{"formula": "TaCo2Al", "sg": "Fm-3m", "case": "W substituting for Al, 1 in 8", "xc": "PET-OMat-S (machine-learned potential)", "substitutional energy [eV]": 2.87}
{"formula": "ordered ScP0.25As0.25Sb0.5", "sg": "P2/m, monoclinic", "case": "Te-on-As substitution (Te_{As}), 1 in 4", "xc": "LDA", "remark": "doubtful: it includes the strain energy of another functional's geometry", "substitutional energy [eV]": 0.25}